[PET-OMAD-S (machine-learned potential)] TaNbO5 (space group P21/m), +3% biaxial strain in the (001) plane, other dimensions held: E(ε) − E(0) = 36.12 meV/atom, mean in-plane normal stress in the tension-positive convention = 13.43 GPa
[MACE-MPA-0 (machine-learned potential)] Li2NiO4Zr (space group #12), -1.6% uniaxial deformation along [010]: E(ε) − E(0) = 1.647 meV/atom, uniaxial stress σ (positive in tension) = -3.219 GPa
[PBE] ordered Hg0.5Zn0.5S0.5Se0.5 (space group #160), -3.6% [0001] uniaxial strain, lateral dimensions fixed: E(ε) − E(0) = 10.99 meV/atom, uniaxial stress σ (positive in tension) = -3.743 GPa
[PBE] wurtzite InSb, +1.6% equibiaxial strain in (0001): E(ε) − E(0) = 4.553 meV/atom, mean in-plane normal stress in the tension-positive convention = 1.222 GPa
[LDA] ordered AlAs0.5Sb0.5 (space group #160), +2.4% biaxial (10-10) strain at constant perpendicular cell length: E(ε) − E(0) = 13.38 meV/atom, mean in-plane normal stress in the tension-positive convention = 3.356 GPa
[MEAM (force field)] C36 Co2Ti, -2% uniaxial deformation along [0001]: E(ε) − E(0) = 3.783 meV/atom, uniaxial stress σ (positive in tension) = -5.021 GPa
[PET-OMat-S+D3(BJ) (machine-learned potential)] ordered Mg0.75Zn0.25Te (space group #215), -2% equibiaxial strain in (111): E(ε) − E(0) = 5.496 meV/atom, mean in-plane normal stress in the tension-positive convention = -1.411 GPa
[PBEsol] φ-AgIn2 (space group I4/mcm), +1.2% biaxial strain in the (100) plane (remark: doubtful): E(ε) − E(0) = 1.620 meV/atom